formula & space group & functional & result \\
\hline
Hg35CdO35(O3) & No. 1 & HSE06 & calculated E_gap 2.3 eV \\
NaZn2Ta2F15 & No. 13 & r²SCAN & ρ 4.45 g/cm^3; energy relative to competing phases 42 meV/atom; energy of cohesion 4.83 eV/atom \\